First-principles data

formula & case & theory & remark & result \\
\hline
a-InGaZnO (In:Ga:Zn = 1:2:1) & O atom (bonded to 2 In, 1 Ga and 1 Zn at 1.85 to 2.39 Å), quenched, defect-free, sample ID 5 & DFT-r2SCAN & such values missed their lab check; a learned potential made the glass & ¹⁷O NMR quadrupolar coupling parameter C_Q 4.00 MHz; electric-field-gradient (EFG) asymmetry η 0.76 \\
amorphous In-Ga oxide (In:Ga = 1:5) & O atom (bonded to 1 In and 2 Ga; 3.82 Å from the defect) at an O vacancy holding one H (charge -1; as H on metal; the missing O was bonded to 1 In and 2 Ga; nearest metals Ga at 1.3 Å, Ga at 1.8 Å, In at 2.4 Å, Ga at 3.1 Å and Ga at 3.6 Å) & DFT-r2SCAN & such values missed their lab check; a learned potential made the glass; the structure isn't a minimum in HSE06; it may ionize in a larger cell; metals trap two of the electrons, and in HSE06 such forms are almost never as stable as charge +1 & ¹⁷O NMR quadrupolar coupling parameter C_Q 5.73 MHz; electric-field-gradient (EFG) asymmetry η 0.23 \\
amorphous Ga-Zn oxide (Ga:Zn = 1:2) & O atom (bonded to 2 Ga and 1 Zn at 1.83 to 1.95 Å), defect-free, quenched sample 7 & DFT-r2SCAN & such values missed their lab check; a learned potential made the glass & ¹⁷O NMR quadrupolar coupling parameter C_Q 4.15 MHz; electric-field-gradient (EFG) asymmetry η 0.67 \\
non-crystalline Ga-Zn oxide of metal composition Ga:Zn = 5:1 & O atom (bonded to 3 Ga; 2.73 Å from the defect) at an O vacancy (charge +2; the missing O was bonded to 3 Ga; nearest metals Ga at 1.8 Å, Ga at 1.9 Å, Ga at 2.6 Å, Ga at 3.2 Å and Ga at 3.3 Å) & LAK on r2SCAN geometries & such values missed their lab check; a learned potential made the glass; includes a lasting rearrangement of the glass & ¹⁷O NMR quadrupolar coupling parameter C_Q 5.05 MHz \\
a-InGaZnO (In:Ga:Zn = 3:2:1) & O atom (bonded to 1 In, 1 Ga and 2 Zn; to 1 Ga and 2 Zn without the defect; 2.85 Å from the defect) at an O vacancy holding one H (charge -1; as H on metal; the missing O was bonded to 1 In, 1 Ga and 1 Zn; nearest metals In at 1.7 Å, Ga at 1.8 Å, Ga at 2.7 Å, Ga at 3.1 Å and In at 3.7 Å) & LAK on r2SCAN geometries & such values missed their lab check; a learned potential made the glass; metals trap two of the electrons, and in HSE06 such forms are almost never as stable as charge +1; includes a lasting rearrangement of the glass & ¹⁷O NMR quadrupolar coupling parameter C_Q -1.39 MHz \\
non-crystalline In-Ga oxide of metal composition In:Ga = 1:2 & O atom (bonded to 1 In and 2 Ga; 3.12 Å from the defect) at an O vacancy (charge +2; the missing O was bonded to 3 In and 1 Ga; nearest metals In at 2.3 Å, In at 2.3 Å, Ga at 2.5 Å, In at 2.9 Å and Ga at 3.6 Å) & HSE06 on r2SCAN geometries & such values missed their lab check; a learned potential made the glass; includes a lasting rearrangement of the glass & ¹⁷O NMR quadrupolar coupling parameter C_Q 4.44 MHz \\
amorphous Ga2O3 & O atom (bonded to 3 Ga at 1.87 to 1.91 Å) (the lower in coupling of 2 such), quenched, defect-free, sample ID 7 & DFT-r2SCAN & such values missed their lab check; a learned potential made the glass & ¹⁷O NMR quadrupolar coupling parameter C_Q 6.27 MHz; electric-field-gradient (EFG) asymmetry η 0.43 \\
non-crystalline In-Ga oxide of metal composition In:Ga = 2:1 & O atom (bonded to 4 In; 3.55 Å from the defect) at an O vacancy (charge +2; the missing O was bonded to 2 In and 1 Ga; nearest metals Ga at 1.9 Å, In at 2.5 Å, In at 2.8 Å, In at 3.2 Å and In at 3.6 Å) & HSE06 on r2SCAN geometries & such values missed their lab check; a learned potential made the glass; includes a lasting rearrangement of the glass & ¹⁷O NMR quadrupolar coupling parameter C_Q -2.15 MHz \\